Simulation summary

compound & symmetry & theory & result \\
\hline
calcium carbonate & R32 & HSE & calculated smallest valence-to-conduction band separation at the same k-point 7.43 eV \\
Co2ReO6 & P42/mnm & r²SCAN & calculated smallest valence-to-conduction band separation at the same k-point 0.40 eV \\
KBe$_{2}$F$_{5}$ & P31m & HSE & calculated smallest valence-to-conduction band separation at the same k-point 9.49 eV \\
KMnAlO$_{4}$ & P2/m & r²SCAN+U & calculated smallest valence-to-conduction band separation at the same k-point 3.01 eV \\
Tl4(CO3)F2 & Cm & HSE & calculated smallest valence-to-conduction band separation at the same k-point 3.10 eV \\
K2SiH6 & Fm-3m & GGA-PBE & calculated smallest valence-to-conduction band separation at the same k-point 2.44 eV \\
BaCdS2 & Pnma & GGA-PBE & calculated smallest valence-to-conduction band separation at the same k-point 1.77 eV \\
RbAuTeO$_{6}$ & Imma & HSE & calculated smallest valence-to-conduction band separation at the same k-point 2.04 eV \\
K$_{2}$NaAlP$_{2}$ & Ibam & HSE & calculated smallest valence-to-conduction band separation at the same k-point 2.77 eV \\
NiRuF$_{6}$ & R-3 & r²SCAN+rVV10 & calculated smallest valence-to-conduction band separation at the same k-point 0.65 eV \\
barium thiocyanate & C2/c & HSE & calculated smallest valence-to-conduction band separation at the same k-point 5.14 eV \\
RbLiLu$_{2}$O$_{4}$ & R3m & r²SCANh & calculated smallest valence-to-conduction band separation at the same k-point 4.65 eV; theoretical density 7.34 g cm⁻³; decomposition energy (negative if stable) 43 meV/atom \\
SrMgN$_{2}$ & P6$_{3}$/mmc & r²SCAN & calculated smallest valence-to-conduction band separation at the same k-point 0.11 eV \\
Cs$_{7}$(TeO$_{3}$)$_{2}$I$_{3}$ & P-3 & HSE & calculated smallest valence-to-conduction band separation at the same k-point 4.97 eV \\
Rb2PdI2Br4 & I4/mmm & HSEsol & calculated smallest valence-to-conduction band separation at the same k-point 0.91 eV; bandgap calculated with spin–orbit coupling (SOC) 0.59 eV; theoretical density 4.68 g cm⁻³; decomposition energy (negative if stable) 43 meV/atom \\
scheelite-type AgTcO4 & I41/a & HSE & calculated smallest valence-to-conduction band separation at the same k-point 2.92 eV \\
SbPO4 & P21/m & HSE & calculated smallest valence-to-conduction band separation at the same k-point 5.84 eV \\
Ac$_{2}$BeO$_{4}$ & C2/m & HSE & calculated smallest valence-to-conduction band separation at the same k-point 5.24 eV; theoretical density 8.89 g cm⁻³; decomposition energy (negative if stable) 106 meV/atom \\
Li$_{2}$NiMnO$_{4}$ & Imma & r²SCAN & calculated smallest valence-to-conduction band separation at the same k-point 0.63 eV \\
RbAlTiO$_{4}$ & Imm2 & HSE & calculated smallest valence-to-conduction band separation at the same k-point 5.53 eV \\
KYCo$_{2}$O$_{5}$ & P4/mmm & r²SCAN+U & calculated smallest valence-to-conduction band separation at the same k-point 0.86 eV \\
Bi$_{2}$TeO$_{6}$ & R-3 & HSE & calculated smallest valence-to-conduction band separation at the same k-point 4.09 eV \\
double perovskite LiLa$_{2}$RuO$_{6}$ & - & HSE & calculated smallest valence-to-conduction band separation at the same k-point 2.55 eV \\
strontium tetraphosphate & P1 & r²SCAN & calculated smallest valence-to-conduction band separation at the same k-point 5.93 eV \\